Calculated properties

bare RuAl(110), Mo atom (in Cl2MoO2; bonded to 2 O and 2 Cl, and to 2 Ru of the surface) of reacted MoO2Cl2 (split into Cl2MoO (on Al and Ru) and O (on Al and Ru)), coverage 1.00 per nm² / r2SCAN ΔSCF on r2SCAN+rVV10 geometries (remark: its lab check passed, but had no case like this; its calibration, in a metal, may not carry over; other products may be lower; less sure for a transition metal in a compound) / Mo 3d5/2 core-level binding energy (CLBE, Fermi-level reference, aligned to one measured peak) 229.34 eV
Si(nPr)(OMe)3 adsorbed on amorphous SiO2 with 4.1 Si-CH3 per nm², molecular adsorbate, areal density 0.69 nm⁻² / HSE06-D3//r2SCAN+rVV10 (remark: not checked against measurements; one small patch, and a learned potential made the glass) / E$_{ad}$ (negative values indicate attraction to the surface) -0.83 eV
H-passivated Si(100)-2×1 with each dimer atom bonded to one H, reaction Si-H* + GeCl4 → Si-Cl* + GeHCl3, 1.18 nm² surface unit cell, gas-phase pressure of 10 Pa / transition-state theory on r2SCAN+rVV10 (remark: this method missed its lab check on sticking probabilities) / common logarithm of the net per-site reaction rate in s⁻¹ at 150 °C, competition from other reactions ignored -12.5 / common logarithm of the net per-site reaction rate in s⁻¹ at 250 °C, competition from other reactions ignored -10.0 / common logarithm of the net per-site reaction rate in s⁻¹ at 350 °C, competition from other reactions ignored -8.3 / common logarithm of the net per-site reaction rate in s⁻¹ at 450 °C, competition from other reactions ignored -7.0
first reaction intermediate formed when HF breaks the Sn-O bond of Sn(OH)$_{3}$-OSn(OH)$_{3}$ (a model cluster for SnO$_{2}$) in water, no further explicit waters, etchant at 1 mol/L, a path on which the metal first binds the new group; at this point: with the bond whole and a new group other than water on the metal / ωB97M-V/SMD//B3LYP-D4 / Sn–O(leaving group) Wiberg bond index 0.66 / IAO partial charge of the central Sn 2.04 e / leaving O atom charge (IAO) -1.03 e / WBI(Sn–F, new bond) 0.47
gas-phase reaction CHCF → CCF + H / ωB97M(2)//PBE0-D3(BJ) / ΔH_298K of reaction 567.4 kJ mol⁻¹
the gas-phase reaction In(OMe)3 + H2O → In(OH)(OMe)2 + MeOH / PBE0-D3(BJ) / transition-state imaginary wavenumber (magnitude) 867 1/cm / breaking O-H bond length in the transition state 1.194 Å / breaking In-O bond length in the transition state 2.141 Å / length of the incipient O-H bond at the first-order saddle point 1.241 Å / length of the incipient In-O bond at the first-order saddle point 2.173 Å
wurtzite AlN with B on 25% of the cation sites, stress-free, one quasi-random Al36B12N48 cell, lowest unconstrained path found for polarization reversal in 48 formula units / r2SCAN+rVV10 / volume per cation site (TS) 18.85 Å^3 / c/a ratio in the transition-state geometry 1.633 / calculated bandgap energy (at the transition state) 4.28 eV
freestanding Hf$_{0.5}$Zr$_{0.5}$O$_{2}$ membrane with (011) faces and 8 cation layers, derived from the monoclinic P21/c polymorph, Hf planes alternating with Zr planes, H$_{2}$O coverage: 4 per 38 Å² cell on each face / one-shot HSE06 on r2SCAN+rVV10 orbitals and geometries (remark: not checked against measurements; some molecules are loosely bound and turn easily; sensitive to the arrangement of H) / ionisation potential shift relative to the clean slab (measured from the bulk valence band maximum, averaged over the two faces) -1.03 eV
adatom of Au on free-standing monolayer WS2 (2H) under 2% biaxial compression / dielectric-dependent range-separated hybrid r2SCAN / preferred charge state when the Fermi level lies at the middle of the band gap 0.00 e / highest stable charge state 1 e / lower end of the range of stable charges -1 e
aqueous Ge-H bond hydrolysis in Ge(GeH$_{3}$)$_{2}$(OH)-H (a Ge model cluster), 3 additional explicit water molecules, pure water, direct pathway without an adduct / PBE0-D3(BJ)/SMD//B3LYP-D4 (remark: this method missed its lab check; the change with temperature is unreliable; ωB97M-V's barriers for Ge and SiGe are far above those from measured etch rates) / base-10 logarithm of the per-bond Eyring rate (s⁻¹) in neat water at 80 °C -10.4 / base-10 logarithm of the per-bond Eyring rate (s⁻¹) in neat water at 160 °C -7.7
reaction cyclo[CH2CH2CH2CH2CH2]* → cyclo[CH2CH2CH2CH2CH]* + H* on Si-terminated C49-TiSi2(021) (axes a < c < b) / harmonic transition-state theory on r2SCAN+rVV10//rev-vdW-DF2 (remark: the same calculation in rev-vdW-DF2 missed its lab check on barriers) / log10 k$_{fwd}$ (s⁻¹) at 200 °C -0.4 / log10 k$_{fwd}$ (s⁻¹) at 300 °C 1.8 / log10 k$_{fwd}$ (s⁻¹) at 400 °C 3.4 / 300 °C reverse rate constant per site at unit coverages, log10(k/s⁻¹) -3.7 / log10 of the probability of reaction per surface impingement from the gas at 300 °C -10.7
amorphous InGaZnO_x (In/Ga/Zn molar ratio 4/2/3), O atom (bonded to 2 In and 1 Ga; 2.85 Å from the defect) at an O vacancy holding one H (charge +1; as H on metal; the missing O was bonded to 3 In and 1 Zn; nearest metals In at 1.9 Å, Zn at 2.0 Å, In at 2.5 Å, In at 3.1 Å and Zn at 3.5 Å) / r2SCAN (remark: such values missed their lab check; a learned potential made the glass) / ¹⁷O NMR quadrupolar coupling parameter C_Q 3.81 MHz / EFG asymmetry parameter η 0.13